First-principles data

TaCrInO₆ in P4₂nm by r²SCAN+U -> bulk over shear modulus 2.83, longitudinal sound speed 6.65 km/s, transverse sound speed 3.26 km/s, mean sound speed 3.66 km/s, Debye temperature 486 K, minimum lattice thermal conductivity 1.5 W/(m K)